Calculated properties

Calculations on Cu12Zn6ZrGe5Se24 (space group C2) with HSE yield a magnetic moment of 0.00 μ_B/atom.

With r²SCAN, we obtain for Ni9Al8Si8 (space group F-43m, No. 216) a bulk elastic modulus of 160 GPa.

Calculations on Sr3Ca2As3 (space group P63/mcm, No. 193) (elements: Ca and Sr) with r2SCAN+rVV10 yield a formation energy E_f of the most favorable Ca–Sr swap defect of -0.04 eV.

Calculations on a (100)-oriented surface of HfAl2 (space group Fd-3m, No. 227) with r²SCAN yield a vacuum work function of 3.84 eV.

With r²SCAN, we obtain for rhombohedral zinc germanate a calculated density of 4.78 g/cm³, a formation energy ΔEcp relative to the most competing phases of 8 meV per atom and a cohesion energy of 4.34 eV per atom. Measurements on Zn2GeO4 (R-3) find a density of 4.823 g/cm³ (R-3).

With r²SCAN, we obtain for Mn3Co4Si (space group I4/mmm, No. 139) a magnetic moment of 1.62 μ_B/atom.

Calculations on LiZnAlS3 (space group P21, No. 4) with HSE yield a calculated band gap Eg of 4.44 eV.

Calculations on Pb3ZrO8 (space group P2) with HSE yield a ΔEf of -1.43 eV per atom.

With r²SCAN, we obtain for Au2SiO3 (space group C2/c) a ΔEf of -1.40 eV per atom.

Calculations on Ag16Hg7AlRuSi7O32 (space group Cmm2) with r²SCAN yield a volume per atom of 14.3 Å^3/atom.

Calculations on Ca6N2Te3 (space group R-3c, No. 167) with an optimally tuned hybrid with spin-orbit coupling yield a calculated band gap Eg of 2.96 eV.

Calculations on Sc2TeSe2 (space group Fdd2, No. 43) with r²SCAN yield an electronic dielectric permittivity εel (r2SCAN meta-GGA) of 9.79.

Calculations on Sr5Bi2Te2 (space group R3, No. 146) with r2SCAN+rVV10 yield a bulk elastic modulus of 32 GPa.

With HSE06 with spin-orbit coupling, we obtain for PdHfS2 (space group P3m1, No. 156) an offset of the lowest direct bandgap above the fundamental bandgap (HSE06 hybrid functional with spin–orbit interaction) of 0.04 eV and a decrease in the HSE06 bandgap on including SOC of 0.06 eV.

With r²SCAN, we obtain for a (001)-oriented surface of TaFeSi2 (space group Pbam, No. 55) a surface energy per unit area of 2.00 J m-2.

Calculations on Sc4N3H3 (space group P-3m1, No. 164) with r²SCAN yield a calculated density of 3.59 g/cm³, a formation energy ΔEcp relative to the most competing phases of 126 meV per atom and a cohesion energy of 5.17 eV per atom.

Calculations on Ga37As34 (space group P3, No. 143) with r2SCAN+rVV10 yield a volume per atom of 22.7 Å^3/atom.

Calculations on Ti4Ag2Au3C3 (space group P63/mmc) with r²SCAN yield a calculated density of 10.22 g/cm³, a formation energy ΔEcp relative to the most competing phases of 9 meV per atom, a cohesion energy of 5.40 eV per atom and a DOS at the Fermi level of 0.31 per eV per atom.

With r²SCAN, we obtain for Zr6Pb2C5 (space group P-3m1, No. 164) a magnetic moment of 0.00 μ_B/atom.

Calculations on a (10-10)-oriented surface of Ba2RuGe3 (space group P-62m, No. 189) with r2SCAN+rVV10 yield a vacuum work function of 1.98 eV.

Calculations on CoVO4 (space group I41md, No. 109) with r2SCAN+U yield a calculated density of 5.22 g/cm³ and a formation energy ΔEcp relative to the most competing phases of 75 meV per atom.

Calculations on LaNb3O6 (space group P6322, No. 182) with r²SCAN yield a magnetic moment of 0.00 μ_B/atom.

Calculations on Ti3Cu2Hg2Zn2 (space group I4/mmm, No. 139) with r²SCAN yield a calculated band gap Eg of 0.00 eV.

With r²SCAN, we obtain for orthorhombic zinc silicon nitride (element: Si) a mean screening shift of the Si 2p3/2 core level of 1.37 eV.

Calculations on KZnP (space group P63/mmc) with HSE yield a calculated smallest direct gap of 1.68 eV.

With HSE, we obtain for Ba2ZrSnO6 (space group P4/mmm, No. 123) a magnetic moment of 0.00 μ_B/atom.

Calculations on K5As4 (space group P21/c, No. 14) with r2SCAN+rVV10 yield a G of 7 GPa and a tensile modulus of 17 GPa.

Calculations on a (001)-oriented surface of RbLi2Bi2SbTe3Se3 (space group Cm, No. 8) with r2SCAN+rVV10 yield a semilocal electron affinity χ = E_vac − EC of 0.79 eV and a semilocal ionization energy of 2.01 eV.

With r2SCAN+rVV10, we obtain for SrCa2GeI2 (space group Fddd, No. 70) a ΔEf of -1.31 eV per atom.

Calculations on β-CuSCN (space group R3m) with a calculation of effective masses (r2SCAN on HSE06's structure, without spin-orbit coupling) yield a conduction-band density of states effective mass of 0.96 m0, a hole DOS mass of 1.76 m0, an avg. mh* of 0.95 m0, a smallest vertical gap to the next band up among states near the conduction band edge of 0.75 eV, a m*e along the lightest axis of 0.66 m0 and an effective electron mass mn* in the direction of largest mass of 1.60 m0.

With PET-MAD, we obtain for the (100) surface of CoGa2 (space group P4/mmm) a non-dissociative H2 adsorption energy for structures optimised and evaluated with a machine-learning interatomic potential of -0.11 eV.

Calculations on Ga2Al4O9 (space group C2/c) with HSE yield a calculated band gap Eg of 6.50 eV.